| formula | space group | case | theory | remark | result |
|---|---|---|---|---|---|
| abstraction RuH2(PF3)4(g) + CH3(g) → RuH(PF3)4(g) + CH4(g) | - | - | PBE0-D3(BJ)//ωB97X-D3(BJ) | the same calculation in ωB97M-V missed its lab check on transition metals' reaction enthalpies | reaction enthalpy ΔHr (298 K) -119.8 kJ/mol |
| Al(CH3)3(ads) → Al(CH3)2(ads) + CH3(ads) on η2-phase CuAl(001), Al/Cu-terminated, Miller indices referred to axes b < c < a | - | - | r2SCAN+rVV10//rev-vdW-DF2 | this method puts whole depositions too far uphill | reaction energy E_rxn, non-interacting separate adsorbates -0.12 eV |
| 4H-SiC | P63mc | O on C's site next to Sc on Si's site, 4H polytype, charge 0, spin 1/2, on the hexagonal site of C and the quasi-cubic site of Si, about C1 symmetry, nucleus: Si with 4 C at 1.83 to 1.90 Å, 3.06 Å from the atom with the most spin | DD-PBE0 on HSE06 geometries | the isotropic part lacks core polarization | isotropic hyperfine constant a(²⁹Si) -21.1 MHz; anisotropic part b of the silicon-29 hyperfine interaction (where A∥ = a + 2b) -0.77 MHz |
| shorted capacitor of polar (Pca21) Hf0.5Zr0.5O2 (001) on Ti-ended TiN(111) and under RuAl(110) | - | 8 cation planes thick, ordered alloy, rock-salt TiN and CsCl-type RuAl strained to fit the film, abrupt single-domain model, polarization counted from cubic fluorite, polarized away from the top interface | r2SCAN+rVV10 | not checked against measurements; the film became distorted at an interface | ratio of the out-of-plane polarization in the middle of the film to that of the bulk 80 % |
| MoN | Pnma | interstitial phosphorus atom (P_i), another low site, P takes a site of N and pushes that atom out, P next to 6 Mo and 7 N, host N displaced off the lattice sites, 0.07 Å from the nearest ideal N site | DFT (r2SCAN) | rough, from a coarse k-mesh | V_rel 20.5 Å^3 |
| a-GaZnO (Ga:Zn = 2:1) | - | O atom (bonded to 2 Ga and 1 Zn; 3.80 Å from the defect) at an O vacancy with two H 3.4 and 5.8 Å away (charge +2; as one H on metal and a hydroxyl; the missing O was bonded to 2 Ga and 1 Zn; the metals nearest to the vacant site are Ga at 1.7 Å, Ga at 2.0 Å, Zn at 2.2 Å, Ga at 3.3 Å and Zn at 3.4 Å) | DFT (r2SCAN) | such values missed their lab check; a learned potential made the glass; includes a lasting rearrangement of the glass | C_Q (e²qQ/h) of ¹⁷O 5.69 MHz; asymmetry parameter η of the electric field gradient tensor 0.17 |
| BAs (F-43m) with 6.25% of the B atoms replaced by Be (2.3×10²¹ cm⁻³) | - | periodic array of neutral dopants, at the undoped r2SCAN lattice, no spin-orbit coupling | HSE06 on r2SCAN geometries | not checked against measurements | hole Fermi energy (Ev − EF) with the acceptors replaced by host atoms and their holes compensated by jellium 0.612 eV |
| a-InGaO (In:Ga = 1:5) | - | O atom (bonded to 3 Ga; 2.97 Å from the defect) at an O vacancy with one H 2.8 Å away (charge -1; as H on metal; the missing O was bonded to 3 Ga; the metals nearest to the vacant site are Ga at 1.5 Å, Ga at 1.7 Å, Ga at 2.2 Å, Ga at 3.2 Å and Ga at 3.3 Å) | HSE06 on r2SCAN geometries | such values missed their lab check; a learned potential made the glass; metals trap two of the electrons, and in HSE06 such forms are almost never as stable as charge +1 | C_Q (e²qQ/h) of ¹⁷O 4.87 MHz |